Computed values

Within rev-vdW-DF2, dmap adsorbed on Ni/Si-terminated NiSi(111) precovered with 10.4 O per nm² (1.16 nm² cell, dmap: 1-dimethylamino-2-propoxide) (remark: the surface itself rearranges; the layer rearranges into a lower form than its reference; the layer has a lower arrangement that the search missed; the search may have missed a lower arrangement of the layer; may include a further rebuilding of the surface) is found to have a Δφ on adsorption of -1.13 eV.
Within r2SCAN+rVV10, a loss peak (mostly the bend of OH bonded to Hf and Si) in the infrared difference spectrum (after less before, reacting groups only, field normal to the surface, 20 cm-1 line width) of the step O-H* + O-HfI3* → (O)2HfI2* + HI (earlier: HfI4 binds at O-H and loses I as HI) on amorphous SiO2 with 4.1 OH per nm² (1.5 nm² cell) (remark: not checked against measurements; one small patch, and a learned potential made the glass; the product may have lower forms) is found to have an IR intensity loss per cell (equivalent single line of the same peak height) of 43 km/mol.
Within PBEsol ΔSCF on HSE06 geometries, an Al atom (bonded to 4 O at 1.73 to 1.81 Å; 2.1 Å from the defect's centre; 4.0 Å into the amorphous Al2O3 from the interface) at an O vacancy (charge +2; 4.4 Å into the amorphous Al2O3 from the interface) in a stack of β-Ga₂O₃(2̄01) capped with amorphous Al₂O₃ (remark: atoms' shifts narrowly missed their lab check; one small model of the interface; the glass has partly ordered; the frozen core made Al's shifts 12% off in test molecules) is found to have an Al 2p chemical shift relative to the same atom in the absence of the defect of 1.58 eV, a contribution of initial-state effects to the aluminum 2p XPS shift compared with the same atom without the defect of 1.56 eV and a contribution of final-state screening to the aluminum 2p XPS shift compared with the same atom without the defect of 0.02 eV.
Ti substituting for Si at the coincidence interface of tetragonal MoSi2(110) with Ti-terminated TiN(111) (substituting on the most compressed Si site, one solute atom per 0.71 nm², matched at 4:9 surface cells, rotated by 0.1°, TiN strained by 0.9% and 0.6%) was studied in r²SCAN (remark: not checked against measurements; an idealized interface, with no sites tried inside the TiN), where its energy of the segregated solute minus that of the solute on a substitutional site in bulk MoSi₂ equals 0.16 eV.
Within RPBE//rev-vdW-DF2, the reaction 1/2 [Cu(iPr-amd)]2(g) + 7/6 AlCl3(g) → Cu(s) + 7/6 AlCl(g) + CH3CH(CH3)NCHCH3(g) + 2/3 CH2CCH2(g) + HCN(g) + 7/3 HCl(g) (iPr-amd: N,N'-diisopropylacetamidinate) (remark: this method missed its lab check, putting depositions too far uphill) is found to have a reaction energy from total electronic energies of 6.33 eV, a reaction free energy at 200 °C with each gas at 1 bar of 2.39 eV, a reaction free energy at 300 °C with each gas at 1 bar of 1.68 eV and a reaction free energy at 400 °C with each gas at 1 bar of 0.96 eV.
An N atom (bonded to 2 C and Ta; one of 4 alike) of intact adsorbed Ta(NMe2)5 on OH-terminated amorphous HfO₂ (6.7 OH nm⁻²) (coverage 0.84 per nm²) was studied in r2SCAN on r2SCAN+rVV10 geometries (remark: one small patch, and a learned potential made the glass; a bond of the surface opens), where its ground-state Bader charge of N equals -1.24 e, its Q_Bader of N (final state, incl. core-hole charge) equals -1.18 e, its Bader electron gain ΔN of the adsorbate in response to core ionization (overestimates the transferred charge) equals 0.11 and its full span of initial-state N 1s XPS shifts within the set of like atoms (highest − lowest) equals 0.52 eV.
Within r²SCAN, a Ga atom (bonded to 5 O at 1.84 to 2.22 Å) in amorphous ternary oxide containing indium and gallium in a mole ratio of 1 to 2 (defect-free, quenched sample 4) (remark: such values missed their lab check; a learned potential made the glass) is found to have a ⁷¹Ga C_Q of -17.5 MHz and a quadrupole asymmetry parameter η of 0.12.
Within RPBE//rev-vdW-DF2, the surface reaction CO₂* → CO* + O* over Al-terminated RuAl(100) with a preadsorbed CO density of 11.2 per nm² (1.07 nm² cell) (remark: an adsorbed state may be short-lived; the layer rearranges into a higher form than its reference, and a lower one may exist) is found to have an activation energy from the adsorbed reactant of 2.30 eV.
Within HSE06, a Ga_Sn-V_O pair in tetragonal rutile O₂Sn (charge +2, spin 1/2, about Cs symmetry, nucleus: Sn with 6 O at 2.02 to 2.21 Å, 2.21 Å from the atom with the most spin) (remark: the isotropic part lacks core polarization) is found to have an isotropic ¹¹⁹Sn hyperfine coupling constant A_iso of 98.7 MHz and an axial component b of the tin-119 hyperfine tensor (A∥ = A_iso + 2b) of 4.71 MHz.
OH on As-S-dimer-terminated GaAs(100) with (2×2) periodicity (coverage 0.78 per nm², intact) was studied in r2SCAN+rVV10 (remark: a self-trapped state could be lower; the gap nearly closes, so it's sensitive to the cell and method; a bond of the surface opens), where its Q_Bader(adsorbate), net equals -0.60 e, its adsorption-induced vacuum level shift equals 0.15 eV and its absolute value of the Hirshfeld magnetic moment on the adsorbate equals 0.00 Bohr magnetons.
A Zn atom (bonded to 4 O at 1.95 to 2.00 Å) in amorphous phase of In-Ga-Zn-O with 1:3:2 cation stoichiometry (defect-free, quenched sample 8) was studied in HSE06 on r2SCAN geometries (remark: such values missed their lab check; a learned potential made the glass), where its C_Q(⁶⁷Zn) equals -17.1 MHz.
Within r²SCAN, O diffusion along the coincidence interface of Cu(001) with TiN(001) (matched at 13:9 surface cells, rotated by 33.7°, TiN strained by 1.5% and 1.5%) (remark: this method missed its lab check; an idealized interface) is found to have an oxygen interstitial migration energy in the [110] direction of 1.11 eV and an oxygen interstitial migration energy in the [1̄10] direction of 1.11 eV.
Within r²SCAN, an O atom (bonded to 2 In and 2 Zn; 3.02 Å from the defect) at an O vacancy (charge +2; the missing O was bonded to 2 In and 2 Zn; nearest metals In at 2.4 Å, In at 2.7 Å, Zn at 2.7 Å, Zn at 2.7 Å and Zn at 2.7 Å) in amorphous ternary oxide containing indium and zinc in a mole ratio of 1 to 1 (remark: not checked against measurements; a learned potential made the glass; without the cell's charged background, about 0.2 eV higher per unit of positive charge; with the core hole its sign may differ) is found to have an initial-state ΔBE(O 1s) vs. the O mean in the defect-free film of 0.41 eV and an initial-state contribution to the O 1s binding energy shift, referenced to the same atom with no defect present of 0.21 eV.
An N atom (bonded to 5 Ta at 2.10 to 2.23 Å; 3.1 Å from the defect's centre; in the electrode's outer plane) at Si on Hf's site (3.0 Å into the amorphous HfO2 from the electrode's outer plane) in a stack of amorphous HfO2 between TaN(001) electrodes with 4.8 more O per nm² was studied in r2SCAN ΔSCF (remark: atoms' shifts narrowly missed their lab check; one small model of the interface; the stack has a lower, rebuilt form; includes a wider rearrangement of the stack), where its N 1s chemical shift relative to the same atom in the absence of the defect equals 0.05 eV.
the cleavage of the Ge–O bond by HF in water for the GeH(SiH₃)₂-OH cluster model of SiGe (3 further explicit waters, etchant at 1 mol/L, associative path) was studied in ωB97M-V/SMD//B3LYP-D4 (remark: this method missed its lab check), where its electronic part (gas phase) of the Gibbs activation barrier at 25 °C equals 32.2 kJ/mol, its implicit solvation contribution to the free energy barrier at 25 °C equals -23.4 kJ/mol, its zero-point energy contribution to the Gibbs free energy of activation at 25 °C equals 0.3 kJ/mol, its thermal enthalpy term ΔH‡_therm of the Gibbs energy of activation at 25 °C equals -1.7 kJ/mol and its −TΔS contribution to ΔG‡ at 25 °C equals 54.4 kJ/mol.
H₂ on clean β-Si₃N₄(0001) (coverage 0.67 per nm², reacted: split into H (on N) and H (on Si), 1 H-H bond opened) was studied in r2SCAN+rVV10 (remark: the surface is metastable, as it has a lower form), where its dispersion component of the adsorption energy from the nonlocal correlation functional equals -0.05 eV.
Within r²SCAN, cubic BN (F-43m) with O on 1.56% of the N sites (1.3×10²¹ cm⁻³) (periodic array of neutral dopants, at the undoped r2SCAN lattice, no spin-orbit coupling) (remark: the same calculation in HSE06 missed its lab check; the mass is rough, as the band is strongly mixed) is found to have an electron effective mass from the plasma frequency of 0.430 m0 and an unscreened Drude plasma energy of 2.07 eV.
A N_O-V_Al pair in theta-Al₂O₃ (charge +3, spin 1/2, on the Al site with 4 O at a mean 1.77 Å and the O site with 3 Al at a mean 1.83 Å, about Cs symmetry, nucleus: N with 3 O at 1.32 to 1.34 Å, part of the defect and with the most spin) was studied in r2SCAN on HSE06 geometries, where its CQ(¹⁴N) equals -5.84 MHz and its net spin within the atom's Voronoi cell equals 0.477 electrons.
Within B2GP-PLYP-D3(BJ)//ωB97X-D3(BJ), the gas-phase dissociative ionization e⁻ + Ga(NMe2) → Ga + NMe2⁺ (rearranged) + 2 e⁻ (remark: not checked against measurements) is found to have a thermochemical threshold at 0 K of 8.93 eV.
a single Au adatom on bare CoSi2(111), ending in a Si-Co-Si trilayer was studied in transition-state theory on r2SCAN+rVV10 (remark: this method missed its lab check on barriers; a lower route may have been missed), where its hopping rate per path in the easiest direction at 25 °C equals 3400 s⁻¹, its hopping rate per path in the easiest direction at 100 °C equals 270000 s⁻¹, its hopping rate per path in the easiest direction at 250 °C equals 4.1e+07 s⁻¹ and its hopping rate per path in the easiest direction at 400 °C equals 6.7e+08 s⁻¹.
a Ga vacancy near the SiO₂/GaN(11̄00) interface (6.2 Å into the GaN from interface 2, at a site bonded to 4 N) was studied in r²SCAN (remark: one site in one model; a broken-symmetry spin state; the same calculation in HSE06 missed its lab check), where its effective correlation energy U (negative for negative-U behavior), charge state 0 equals 0.91 eV.
The reaction Zr-O + HBr → Zr-Br + H-O of one molecule with one Zr-O bond in vitreous ZrO₂ (at one 2.18 Å bond picked as typical, with the attacked Zr bonded to 7 O, and the leaving O to 3 Zr at angles of 102° and 103° to the bond) was studied in rev-vdW-DF2 on r2SCAN+rVV10 geometries (remark: not checked against measurements; a learned potential made the glass; other bonds change too; the search is unsure in glasses with a metal), where its energy of the unreacted molecule adjacent to the bond vs. the isolated molecule and guest-free glass equals 4.01 eV.
Within RPBE//rev-vdW-DF2, the formation of SiH* and hfac* from SiHOC(CF₃)(CHC(CF₃)(O))* on the (100) facet of Ir (hfac: hexafluoroacetylacetonate) (remark: not checked against measurements) is found to have a reaction energy at infinite separation of the adsorbed species of -0.76 eV.
Within ωB97M-V/SMD//B3LYP-D4, TS2 for the aqueous H₃PO₄ cleavage of the Sn-N bond in the SnF₃-NHSn(OH)₃ cluster modelling an oxidized Sn nitride surface (3 further explicit waters, etchant at 1 mol/L, a path on which the metal first binds the new group; at this point: Sn-N breaks) is found to have a bond order (Wiberg) of the Sn–N linkage to the departing fragment of 0.12, a net atomic charge of the tin centre from intrinsic atomic orbitals of 2.08 e and an IAO charge q(N) of the leaving atom of -0.96 e.